formula & symmetry & theory & formation energy from the elements [eV atom⁻¹] \\
\hline
InGe$_{2}$TaO$_{6}$ & P4/mmm & MACE-MPA-0 (machine-learned potential) & -1.6 \\
BaHfO$_{2}$S & P4/mmm & GGA-PBEsol & -2.8 \\